At the B3LYP-D4/C-PCM level, the attack of HF in water that breaks the Si-Si bond of SiF₃-Si(SiH₃)₂GeH₃ (a model cluster for SiGe) (1 M etchant, 3 more waters treated explicitly, associative channel) (remark: this method missed its lab check; B3LYP-D4 and ωB97M-V disagree, so the saddle may be misplaced) shows a ΔG at 25 °C from the lower to the upper of the two points defining the ωB97M-V barrier of 123.8 kJ mol⁻¹.

According to r2SCAN, Cl diffusion along the coincidence interface of Rh(111) with TiN(001) (surface cell ratio 16:11, misorientation 4.3°, ε1 = 2.4% and ε2 = -0.8% in TiN) (remark: this method missed its lab check; an idealized interface) has a diffusion activation energy along [-101], including any defect formation of 2.02 eV, a diffusion activation energy along [1-21], including any defect formation of 2.02 eV, a minimum activation energy over directions, referenced to bulk diffusion of -0.71 eV and a difference between grain-boundary and bulk activation energies plus segregation energy (lowest-barrier direction) of -2.40 eV.

At the RPBE-D3//r²SCAN+rVV10 level, SF6 adsorbed on bare β-Si3N4(0001) (coverage 0.67 per nm², intact) (remark: not checked against measurements; the surface is metastable, as it has a lower form; at best metastable, as a reacted form is lower in r2SCAN+rVV10) shows an adsorbate binding energy E_b (more negative = stronger binding) of -0.15 eV.

At the rev-vdW-DF2 level, Ga_Si in NiSi(010) (Ni/Si-terminated, site depth 5.0 Å) (b < a < c setting) (remark: this method missed its lab check on pure metals) shows a reaction energy of Ga-for-Si substitution by GaH₃ gas, with 3/2 H₂(g) and solid Si as by-products of -1.20 eV.

According to r2SCAN, an O vacancy near the o-Hf₀.₅Zr₀.₅O₂(100)/a-Al₂O₃ interface (2.1 Å into the orthorhombic Hf0.5Zr0.5O2 from interface 1, total charge +1, reaction: H in the O vacancy → the vacancy + H on a nearby anion) (remark: one path at one site in one model; not checked against measurements) has a forward energy barrier of 3.05 eV.

According to r²SCAN+rVV10, the reaction Si3H8(g) → Si3H7* + H* (dissociative adsorption) at the two atoms of one dimer (bare Si and bare Si) on otherwise saturated Cl/Si(001)-(2×1) surface (periodic cell with a 2.36 nm² cross section) (remark: so low a frequency is only rough) has a TS imaginary frequency (lower bound) of 129 1/cm.

According to PBEsol on HSE06 geometries, an Al_{Zr}-Hᵢ pair in hafnium zirconate (HfZrO₄) (Pc) (polar orthorhombic phase, Hf and Zr in alternate (001) planes, charge -1, spin 1/2, about C1 symmetry, nucleus: Al with 6 O at 1.88 to 2.04 Å, part of the defect, 3.91 Å from the atom with the most spin) (remark: this charge is never the stable one; the isotropic part lacks core polarization) has an a_iso(²⁷Al) of 0.46 MHz and a ²⁷Al anisotropic hyperfine constant b (A∥ = a + 2b) of 0.28 MHz.

According to r²SCAN on HSE06 geometries, Nb on Zr's site in monoclinic ZrO2 (P21/c) (charge -1, spin 1, about C1 symmetry, nucleus: Zr with 7 O at 2.07 to 2.26 Å, 3.43 Å from the atom with the most spin) (remark: not checked against measurements) has a ⁹¹Zr quadrupole coupling constant C_Q of -20.7 MHz.

At the r²SCAN+rVV10 with PBEsol's Born charges and ε∞ level, NaTaO₃ crystallized in a perovskite lattice (coherent (111) film at -2% biaxial strain, one P21/c domain, pseudocubic axes a, b, c from shortest to longest, 0 K, strain held constant) (remark: this method missed its lab check; its force constants are noisier than usual; the soft mode is very sensitive to the pseudopotentials) shows a smallest principal component of the static permittivity tensor of 72.0, an intermediate principal value of the static permittivity tensor of 79.5 and a largest principal static dielectric constant of 106.

According to r2SCAN, Sn_{Ti} in anatase titanium(IV) oxide (total spin moment of 1 μB in the +1 charge state and 0 μB in the 0 charge state) (remark: one charge would lose its carrier to a band; such values missed their lab check) has an effective vibrational energy ħΩ of the charge +1 state along the +1/0 configuration coordinate of 30 meV, a relaxation energy in charge state 0, from the equilibrium geometry of charge state +1 of 0.96 eV, a Huang-Rhys parameter for charge state 0, from the relaxed geometry of charge state +1 of 20, an effective vibrational energy ħΩ of the charge 0 state along the +1/0 configuration coordinate of 41 meV and a PL FWHM (0 K, electron capture, initial charge +1) of 0.57 eV.

According to r²SCAN + a Boltzmann size-effect model, Ir₃Li (Imm2) ((011) single crystal, transport along [100], fully diffuse surface scattering (p = 0)) (remark: not checked against measurements; its bulk resistivity comes from a calculation that missed its lab check) has a resistivity of a 5 nm wide square wire at 295 K of 13.7 micro-ohm cm, a resistivity of a 10 nm wide square wire at 295 K of 11.5 micro-ohm cm and a resistivity of a 20 nm wide square wire at 295 K of 10.2 micro-ohm cm.

According to r²SCAN on HSE06 geometries, an Al_{Si}-S_{O} pair in alpha-quartz silicon(IV) oxide (P3₂21) (charge 0, spin 1/2, about C1 symmetry, nucleus: O with 2 Si at 1.62 Å, 3.11 Å from the atom with the most spin) has a ¹⁷O quadrupole coupling constant of -5.12 MHz and a net spin within the atom's Voronoi cell of 0.026 electrons.